First-principles data

## S substituting for Co at the Σ9 (221)[1-10] symmetric tilt grain boundary in fluorite CoSi2, 0.79 solute atoms per nm²
RPBE results
remark: not checked against measurements; the solute's site lies off the boundary plane
lowest segregation energy relative to the same kind of site in bulk CoSi2 (negative if bound): 0.07 eV